DFT results

Formula & Symmetry & Case & Theory & Remark & Result \\
\hline
Gd,Ge-codoped polar orthorhombic (Pca2_1) HfO$_2$ with Gd on 12.5% and Ge on 6.25% of the cation sites and compensating vacancies on 3.12% of the O sites & - & zero external stress, single Hf$_{26}$Gd$_4$Ge$_2$O$_{62}$ SQS cell, concerted ferroelectric switching via tetragonal geometry & HSE06 on r2SCAN+rVV10 geometries & not checked against measurements; the tetragonal structure is distorted; the reversed state isn't stable & E$_b$ to reach the tetragonal phase 24.3 meV per formula unit \\
ZnF$_2$(110) carrying one additional ZnF$_2$ formula unit & - & reaction Zn(CH3)* + F* + Al(CH3)3(g) → Zn(CH3)2* + AlF(CH3)2(g) at the added Zn atom (originally bonded to 5 F), A = 1.65 nm² per surface cell & HSE06-D3(BJ)//r2SCAN+rVV10 & not checked against measurements; a state may be metastable & reaction energy of the ligand uptake step -0.18 eV \\
hydroxylated α-cristobalite SiO$_2$(101) with 4.9 single silanols per nm² & - & reaction O-SiMe3* + SiH2Cl2 → O-SiH2Cl* + SiMe3Cl (inhibitor's displacement; following O-H* + SiMe3(NMe2) → O-SiMe3* + HNMe2; the grafted Si is bonded to one O of the surface), lateral cell area of 1.63 nm² & RPBE//r2SCAN+rVV10 & not checked against measurements; other bonds change too & reverse activation barrier measured from the adsorbed final state 2.64 eV \\
a free-standing (100) film of 6 cation layers cut from non-polar orthorhombic (Pbcn) HfO2 & - & indexed on a 4.9 × 5.7 × 5.2 Å cell, with 1 HF taken up on each face per 30 Å² cell & HSE06 on r2SCAN+rVV10 geometries & not checked against measurements; sensitive to the arrangement of H; the k-mesh can miss a band edge & depth of the bulk conduction band minimum below the mean vacuum level of the two faces 2.67 eV \\
substitutional H on an O site (H_O) in low-density amorphous InGaZnO$_4$ (4.75 g/cm³) & - & site average & DD-PBE0 & a learned potential made the glass; not checked against measurements & lowest E$_b$, metal-bound H → OH, single hop, charge +1 1.35 eV; lowest barrier for a single H hop between metal atoms, charge state +1 1.65 eV \\
a-InGaZnO (In:Ga:Zn = 2:2:1) & - & O atom (bonded to 3 In and 1 Ga; 3.14 Å from the defect) at interstitial H (charge -1; as H on metal; nearest metals In at 1.8 Å, In at 2.1 Å, Ga at 3.3 Å, Zn at 3.4 Å and In at 3.6 Å) & LAK on r2SCAN geometries & such values missed their lab check; a learned potential made the glass; usually not the lowest form at this charge & ¹⁷O QCC (C_Q) 1.54 MHz \\
Hf3Al3C5 & P63/mmc & r2SCAN structure & PBEsol + Boltzmann transport with a constant relaxation time & the same calculation in r2SCAN missed its lab check on Hall coefficients for a constant mean free path; so anisotropic that a polycrystal's value can lie far from the mean; numerically unsure, as it hardly conducts in one direction & weak-field ordinary Hall coefficient at 295 K with the magnetic field along the a axis -6.25 ×10⁻¹⁰ m³/C; low-field ordinary Hall coeff. (295 K, B ∥ c, n-type negative) -5.14 ×10⁻¹⁰ m³/C; ordinary Hall effect (OHE) coefficient averaged over orientations at 295 K (weak field, negative for electrons) -5.88 ×10⁻¹⁰ m³/C \\
zinc-blende gallium antimonide & - & F$_\text{Sb}$ defect, zero net charge, vacancy-interstitial-type complex with fluorine off-center, concentration 1x10^20 cm^-3 & PBEsol (partly with r2SCAN force constants) + T-matrix and Boltzmann transport & the same calculation in r2SCAN missed its lab check; from a small supercell, whose images affect the defect strongly; the host's gap nearly or wholly closes in this functional; sensitive to a small gap between the defect's levels & average phonon-defect scattering rate at 0.5 THz due to the mass difference only 0.046 ns⁻¹; average phonon-defect scattering rate at 1 THz due to the mass difference only 0.85 ns⁻¹; average phonon-defect scattering rate at 1.5 THz due to the mass difference only 8.2 ns⁻¹; average phonon-defect scattering rate at 2 THz due to the mass difference only 30 ns⁻¹; average phonon-defect scattering rate at 3 THz due to the mass difference only 15 ns⁻¹ \\
2×1-reconstructed Si(100) slab with both atoms of every dimer singly H-terminated & - & C atom (in C10H14IrO4; bonded to O and 2 C; one of 4 alike) of the adsorbed product of the step Si-H* + Ir(acac)3 → Si-Ir(acac)2* + Hacac, coverage 0.85 × 10¹⁴ cm⁻² & r2SCAN ΔSCF on r2SCAN+rVV10 geometries & not checked against measurements; the product may have lower forms & initial-state part of the C 1s shift (relative to C bonded to O and 2 C in gaseous Ir(acac)3) 1.11 eV \\
fivefold-coordinated site on the α-AlF$_3$ (01$\bar{1}$2) surface & - & reaction Al* + 3 F* + 2 CH4(g) → Al vacancy + AlF(CH3)2(g) + 2 HF(g) at a top Al atom (originally bonded to 5 F), A = 1.92 nm² per surface cell & RPBE//r2SCAN+rVV10 & r2SCAN+rVV10 missed its lab check on which materials etch & overall reaction energy, normalised to the number of atoms removed 6.78 eV \\
an isolated pair of neutral Cl and Ti atoms & - & lowest electronic state found & scalar-relativistic r2SCAN & - & energy of the second-lowest electron configuration found relative to the lowest at r = 1 Å 0.19 eV; energy of the second-lowest electron configuration found relative to the lowest at r = 1.1 Å 0.06 eV; energy of the second-lowest electron configuration found relative to the lowest at r = 1.2 Å 0.52 eV; energy of the second-lowest electron configuration found relative to the lowest at r = 1.3 Å 0.67 eV; energy of the second-lowest electron configuration found relative to the lowest at r = 1.4 Å 0.65 eV; energy of the second-lowest electron configuration found relative to the lowest at r = 1.5 Å 0.50 eV \\
thermal ALD of iridium on the Ir(111) surface by sequential exposure to dicarbonyl(ethylcyclopentadienyl)iridium(I) and NH$_3$ & - & doses: 10 Pa for 2 s then 100 Pa for 10 s, with 5 s purges & a mean-field microkinetic model on optB88-vdW//rev-vdW-DF2 (worse than guessing on published processes) & this model missed its lab check; the precursor already loosens a ligand as it lands; the model has no sink for the precursor's carbon, so any that stays limits growth; no growth of Ir, with solid C favoured; that may be false, as this functional puts deposition too far uphill; not yet steady & net Ir atom uptake per ALD cycle at 100 °C 0.065 atoms/nm² \\
amorphous In-Zn-O with In:Zn = 5:1 & - & O atom (bonded to 3 In and 1 Zn at 2.10 to 2.46 Å), sample 2, generated by quenching, no defect introduced & r2SCAN with semicore states & such values missed their lab check; a learned potential made the glass & ¹⁷O QCC (C_Q) 2.41 MHz \\
SiHN(CH$_3$)$_2$(ads) → N(CH$_3$)$_2$(ads) + SiH(ads) on Mo$_3$Si(110) with Si termination & - & - & harmonic transition-state theory on rev-vdW-DF2 & this method missed its lab check on barriers & log10(k$_f$/s⁻¹) at 200 °C 8.6; log10(k$_f$/s⁻¹) at 300 °C 9.6; log10(k$_f$/s⁻¹) at 400 °C 10.3; log10 of the reverse rate constant in s⁻¹ at 300 °C, per site at unit coverages 10.3 \\
SiH$_2$Cl* → SiHCl* + H* on Co/Si-terminated CoSi$_2$(110) & - & - & harmonic transition-state theory on RPBE//rev-vdW-DF2 & - & log10(k$_f$/s⁻¹) at 200 °C 13.0; log10(k$_f$/s⁻¹) at 300 °C 13.1; log10(k$_f$/s⁻¹) at 400 °C 13.1; log10 of the reverse rate constant in s⁻¹ at 300 °C, per site at unit coverages 13.0 \\
silicon-doped tetragonal-phase Hf$_{0.5}$Zr$_{0.5}$O$_2$ (P42/nmc), doping level 6.25% of cation sites & - & in-plane lattice fixed to the polar phase's (111) plane at -1% biaxial strain, most stable orientation of this phase, one Hf$_{15}$Zr$_{15}$Si$_2$O$_{64}$ special quasirandom structure & r2SCAN+rVV10 & the tetragonal cell is distorted, and is tetragonal only on average & effective coordination number of oxygen 3.0; average bond length of O 2.074 Å \\